{"compound": "InP", "space_group": "F-43m", "system": "Mg on In's site at the P core of the 90° Shockley partial, Burgers vector 1/6⟨112⟩, line along ⟨110⟩, glide plane (111), core structure: glide set, with the double-period reconstruction, one defect per 16.7 Å of line", "method": "DFT-r2SCAN", "Mg nearest-neighbour distance at the dislocation core (q = -1) [Å]": 2.53, "q_Löwdin(Mg) at the dislocation core, defect charge q = -1 [e]": 1.43, "lowest-energy site to core center distance (q = -1) [Å]": 1.1, "Voronoi excess volume, before segregation, of its most favourable core site at charge -1 [%]": 4.4}
{"compound": "SiC", "space_group": "F-43m", "system": "Mg on Si's site at the C core of the 30° Shockley partial, Burgers vector 1/6⟨112⟩, line along ⟨110⟩, glide plane (111), core structure: glide set, with its core atoms paired along the line, one defect per 12.3 Å of line", "method": "DFT-r2SCAN", "nearest-neighbour distance of Mg in the bulk, charge state -1 [Å]": 2.06, "Löwdin atomic charge on Mg in the bulk (q = -1) [e]": 1.55, "Hirshfeld-projected atomic moment of magnesium in the bulk for defect charge -1 [Bohr magnetons]": 0.06}
{"compound": "AlAs", "space_group": "F-43m", "system": "Mg on Al's site at the Al core of the 90° Shockley partial, Burgers vector 1/6⟨112⟩, line along ⟨110⟩, glide plane (111), core structure: glide set, with the double-period reconstruction, one defect per 16.1 Å of line", "method": "DFT-r2SCAN", "Mg nearest-neighbour distance at the dislocation core (q = +1) [Å]": 2.53, "q_Löwdin(Mg) at the dislocation core, defect charge q = +1 [e]": 1.44, "lowest-energy site to core center distance (q = +1) [Å]": 2.9, "Voronoi excess volume, before segregation, of its most favourable core site at charge +1 [%]": 5.0}